HISS predicts that Al2Ga2P2BiSb (Pmm2) has a lowest optical phonon frequency at Γ (imaginary shown as negative) of 58.11 cm^-1. PBEsol gives Rb2CaCdAs2 (P-4m2) a bulk elastic modulus of 26 GPa. HSE03 gives NiAs-type CoS (P63/mmc) a mean density of states in a window of roughly ±0.4 eV centred on EF of 0.367 states/eV per atom and a maximum zone-centre vibrational frequency of the computational cell of 397.4 cm^-1. r2SCAN predicts that MgZn3S2Se2 (R-3m) has a mass density of 5.144 g/cm3, an average nearest-neighbor distance of 2.598 Å, an a-axis lattice constant of 3.697 Å, a c-axis length of 36.20 Å and a Zn-site bond length averaged over the 6 nearest neighbours of 2.614 Å. r2SCAN predicts that KIrS2 (R3m) (remark: without LO-TO splitting) has a highest phonon wavenumber at q = 0 (without LO–TO splitting) of 348 cm^-1. TM gives In2Ga5Sb7 (R3m) (remark: doubtful: it includes the strain energy of another functional's geometry) a formation energy per atom of -0.05 eV/atom. PBEsol+D4 gives RbBrCl2 (P6_3/mmc) a calculated minimum vertical band gap of 2.478 eV. r2SCAN gives Cd2Sn2AsSb3 (C2) (+3% uniaxial strain along [100]) a cell volume per atom of 33.6 Å3/atom.